Simulation summary

Within HISS, an O dangling bond (backed by one Hf) with Cl in place of the O near the interface of amorphous HfO2 on monolayer WSe2 (1.3 Å into the amorphous HfO2 from interface 1) (remark: one site in one model; shallow levels aren't counted) is found to have an equilibrium defect charge for any Fermi-level position within the band gap of monolayer WSe2 of 0.00 e.
Within PBEsol ΔSCF on r2SCAN+rVV10 geometries, a Ru atom (in O4Ru; bonded to 4 O, and to 2 Mo of the surface) of reacted RuO4 (split into O3Ru (on Mo) and O (on Mo)) on Mo(110) with half a monolayer of O adsorbed at three-fold hollows in a (2×1) pattern (adsorbate coverage of 0.89 per nm²) (remark: not checked against measurements; other products may be lower; less sure for a transition metal in a compound) is found to have a ΔBE(Ru 3d5/2) vs. Ru bonded to 4 O in gas-phase RuO4, after adding the work function Φ of the adsorbate-free surface of -8.86 eV.
the gas-phase dissociation ZnEt(iBu)⁺ → ZnEt + iBu⁺ (rearranged) was studied in ωB97M-V//ωB97X-D3(BJ) (remark: not checked against measurements), where its energy change on dissociation at 0 K equals 1.22 eV.
Within r2SCAN+rVV10, the band of the rock of SiH2 bonded to two Si (one mode per cell) at the reacting site before the step Cl* + H* → HCl(g) (with both atoms from the first of two neighbouring top atoms that aren't dimerised (SiH-Cl and SiH-H); each site atom also has an outer H) on (001) face of silicon (2×1 structure, rest of the surface covered with H) (lateral cell size 2.4 nm²) (remark: not checked against measurements; this method's intensities are noisy on Si and Ge, and weak ones by twofold or more; less sure, as it couples to atoms that were held) is found to have an IR intensity per cell with the field normal to the surface of 0.0 km/mol.
gaseous PH2 was studied in PBE0-D3(BJ), where its d_P-H (central atom-ligand bond) equals 1.423 Å, its IAO charge on the central P equals -0.02 e and its net Bader charge on the P center equals 1.03 e.
the Li + Lu system (two neutral atoms in free space) (putative electronic ground state) was studied in scalar-relativistic r2SCAN, where its HOMO energy at 0.4 Å equals -4.33 eV, its HOMO energy at 0.45 Å equals -4.47 eV, its HOMO energy at 0.5 Å equals -4.62 eV, its HOMO energy at 0.6 Å equals -4.80 eV, its HOMO energy at 0.7 Å equals -4.56 eV and its HOMO energy at 0.8 Å equals -4.40 eV.
The O atom (of those within 4 Å) whose 1s level changes most at an O vacancy holding one H (charge +1) in amorphous 1:3:6 indium-gallium-zinc oxide was studied in LAK ΔSCF on r2SCAN geometries (remark: not checked against measurements; a learned potential made the glass; some sites include a lasting rearrangement of the glass), where its O 1s binding energy shift scatter (1σ, 12 sites) equals 0.42 eV.
Within r2SCAN with half a core hole, an O atom (neighbours Ga at 1.80 Å (which has 3 O), Ga at 1.86 Å (4 O), Zn at 2.01 Å (4 O); 2.18 Å from the defect) at an O vacancy (charge +2; the missing O was bonded to 1 In, 1 Ga and 1 Zn; nearest metals Zn at 1.9 Å, In at 2.2 Å, Ga at 2.5 Å, Ga at 3.2 Å and Ga at 3.3 Å) in a-InGaZnO4 at a low density of 4.75 g/cm³ (broadened by 1 eV, energy scale aligned to the experimental peak of ZnO) (remark: not checked against measurements; a learned potential made the glass) is found to have a cross section at the 1st of 3 maxima in the O K-edge NEXAFS spectrum of 1.14 Mb, an O K-edge XAS intensity at the top of peak 2 of 3 (as a cross section) of 1.05 Mb and a peak absorption cross section σ_peak at the oxygen K edge (3rd peak out of 3) of 0.95 Mb.
the reaction Ru(acac)3* + O* → Ru(acac)2* + CH3C(O)2CHC(CH3)O* on Ru(0001) precovered with 5.0 O per nm² (1.59 nm² cell, acac: acetylacetonate) was studied in RPBE//rev-vdW-DF2 (remark: the barrier may be far too high, as the path may not begin at the reactant's lowest pose; the barrier may be too low, as DFT didn't follow the whole path; DFT didn't follow the whole path), where its Ea relative to separately adsorbed reactants equals 1.93 eV.
Within r2SCAN+rVV10, SiHMe3 adsorbed on fluorinated monoclinic HfO2(001), with 7.6 bridging F per nm² (associative (non-dissociative) adsorption at 0.95 nm⁻²) (remark: not checked against measurements; one of several forms of this termination; the surface is metastable, as it has a lower form) is found to have an adsorbate binding energy Eb (more negative = stronger binding) of -0.86 eV.
The reaction O-Hf(C5H5)(NMe2)2* + O3 → O-Hf(NMe2)2(C5H5O3)* (oxidant's insertion; following O-H* + HfCp(NMe2)3 → O-Hf(C5H5)(NMe2)2* + HNMe2; the grafted Hf is bonded to one O of the surface) on α-cristobalite SiO2(101) with 4.9 single silanols per nm² (1.63 nm² cell) was studied in RPBE//r2SCAN+rVV10 (remark: not checked against measurements; an electron probably moves on adsorption; its electronic state is in doubt; the surface has already gained unpaired spins), where its adsorption energy of the reactant before it reacts (negative values mean binding) equals -0.27 eV.
Within scalar-relativistic r2SCAN, the Ti + Cs system (two neutral atoms in free space) (Φ = V/VC, with VC the bare-nucleus Coulomb repulsion, lowest electronic state found) (remark: not checked against measurements) is found to have a φ(r = 0.3 Å) of 0.133, a φ(r = 0.35 Å) of 0.105, a φ(r = 0.4 Å) of 0.0845, a φ(r = 0.45 Å) of 0.0693, a φ(r = 0.5 Å) of 0.0565 and a φ(r = 0.6 Å) of 0.0374.
Within RPBE//rev-vdW-DF2, CHCHCHCCH adsorbed on the (100) facet of RuAl with Al as the terminating layer (remark: the same calculation in rev-vdW-DF2 missed its lab check) is found to have a formation energy referenced to gas-phase CH4 and H2 of 7.53 eV.
Within B3LYP-D4/C-PCM with no outer waters, [Pb(C2H2N3)(H2O)3]+ (solvent: water) (distorted seesaw, singlet, ligand bound by 1 ring N; ligand, in any protonation state: 1,2,4-triazole) is found to have a largest harmonic wavenumber of 3829 1/cm.
The fluorine-vacancy pair (F_{O}–V_{La}) in hexagonal lanthanum(III) oxide in P-3m1 (lowest-energy configuration for each charge state) was studied in DD-r2SCAN (remark: the supercell may bias an open shell's anisotropy; not checked against measurements), where its lowest diagonal component of the elastic dipole tensor in its principal axes, for charge state -3 and a Fermi level at the valence band edge (positive if it swells the crystal) equals 4.4 eV, its second-largest principal value of the elastic dipole tensor Pij at q = -3 with the Fermi level at the valence band edge (positive sign for expansion) equals 10.4 eV and its maximum eigenvalue of the elastic dipole tensor Pij for q = -3 and EF = E_VBM (positive = expansive) equals 10.4 eV.
Within LC-ωPBE-D3(BJ)/SMD//B3LYP-D4, Si-N bond breaking by acid hydrolysis (H3O⁺ in water, Si3N4 cluster model Si(OH)3-NH2) (3 extra explicit H2O, [etchant] = 1 M, associative pathway) (remark: this method missed its lab check) is found to have a Gibbs energy change ΔG for forming the prereaction complex from the separated reactants at 25 °C of -5.8 kJ mol⁻¹, an activation free energy from the separated reactants to the first transition state (Si–O bond formation) at 25 °C of 4.7 kJ mol⁻¹, a ΔG(INT1, adduct) at 25 °C relative to separated reactants of -9.6 kJ mol⁻¹, a ΔG of the second intermediate vs. separated reactants (adduct, 25 °C) of 3.5 kJ mol⁻¹, a G(TS3, Si-N breaking) − ΣG(isolated reactants) at 25 °C of 21.4 kJ mol⁻¹ and a relative free energy of the product complex (PC) at 25 °C, with the sum of the isolated reactants set to zero of -66.6 kJ mol⁻¹.